formula & space group & case & theory & magnetic moment [μB per atom] \\
\hline
N$_3$V$_2$Zr & No. 155 & in the unit cell of ZrNb$_2$N$_3$ & SCAN+rVV10 & 0.17 \\